Calculated properties

We ran r2SCAN on Si in solid solution in cubic TaC (Fm-3m, no. 225) (element-rich limits at μi = μi(pure element) or where a vacancy formation energy reaches zero, other compounds neglected) (remark: this method missed its lab check; this route is in doubt) and found that its equilibrium activation energy Q for diffusion via Ta vacancies in the Ta-rich limit, measured from its lowest-energy site is 6.77 eV and its C-rich equilibrium activation enthalpy of diffusion via V_Ta, with its most stable site as the zero of energy is 6.14 eV.